CsTlAs2F12 (P-1), -3.6% biaxial strain in the (001) plane by DFT (PBE) => unit-cell edge length a 5.071 Å, b 5.078 Å, cell length c 10.87 Å, density 4.333 g/cm3, mean nearest-neighbour (NN) spacing 1.936 Å, minimum first-shell coordination distance d_min of Tl 3.019 Å
MoNbSe4 (P-6m2) by LDA (VWN) => D(E) averaged from about 0.2 eV below to about 0.2 eV above E_F 0.473 states/eV per atom
Zn10SSe8Te (Cm), -1% biaxial strain in the (001) plane by DFT (PBEsol) => effective mass of electrons 0.10 m_e
CaB2SnO6 (R-3), -1% biaxial strain in the (10-10) plane by DFT (PBE) (remark: doubtful) => orientationally averaged effective hole mass (harmonic average) 2.529 m_e
Na4LiF5 (I4/mmm), -2% biaxial strain in the (001) plane by r2SCAN meta-GGA => strain energy per atom 4.150 meV/atom, average in-plane normal stress (+ tensile, − compressive) -3.067 GPa
SnGe3 (P-4m2), +1% biaxial strain in the (100) plane by GFN1-xTB (tight binding) => lowest zone-centre optic mode frequency (negative when imaginary) 51.34 1/cm
CoNiAl2 (P4/mmm) by DFT (PBE) => V/N 12 Å^3/atom
LaMnRuSi2 (I-4m2), +3% uniaxial strain along [100] by DFT (PBEsol) => D(E) averaged from about 0.2 eV below to about 0.2 eV above E_F 0.549 states/eV per atom, spin polarization near E_F -14.76 %, maximum site-projected spin moment 2.418 μ_B, strain energy per atom 7.568 meV/atom, applied uniaxial stress (σ > 0 for tension) 4.701 GPa
Sn2GeSiO8 (C2) by DFT (PBEsol) => unit-cell edge length a 7.028 Å, b 7.019 Å, cell length c 7.671 Å, density 4.091 g/cm3, mean nearest-neighbour (NN) spacing 1.741 Å, lattice angle β of the conventional cell 90.37 degrees
In2Ga2P3As (R3m), +3% uniaxial strain along [0001] by r2SCAN meta-GGA => V/N 24 Å^3/atom
In2Ga2AlSb5 (R3m), +1.5% biaxial strain in the (0001) plane, other dimensions held by MACE-MPA-0+D3(BJ) (machine-learned potential) (remark: without LO-TO splitting) => highest phonon wavenumber at q = 0 (without LO–TO splitting) 283 1/cm
Mo2S3Se (P3m1), -3% uniaxial strain along [0001] by DFT (PBE) => theoretical minimum direct band gap 1.284 eV
HfP2S6 (Fdd2) by PET-MAD-S 1.6 (machine-learned potential) => V/N 27 Å^3/atom
SiC (P-6m2) by SevenNet-l3i5 (machine-learned potential) => heat of formation 1.0 eV/atom [measured: SiC (3C, F-43m): formation enthalpy = -62.7 kJ/mol (298 K)]
LaYNi2O6 (P4/mmm) by SevenNet-0 (machine-learned potential) => V/N 11 Å^3/atom
LuEu4Hg24 (I-43m) by PBE+U => V/N 27 Å^3/atom